Computed values

At the vdW-DF2 level, pyridine adsorbed on bare θ-TaN(0001), ending in Ta (coverage 1.12 per nm², intact) (remark: the surface is metastable, as it has a lower form) shows a shortest N_ads–Ta_surf bond distance of 2.20 Å.

At the vdW-DF2 level, SiMe2(NMe2)2 adsorbed on bare Ta(110) (coverage 0.81 per nm², intact) (remark: at best metastable, as a reacted form is lower in r2SCAN+rVV10) shows a shortest N_ads–Ta_surf bond distance of 2.62 Å.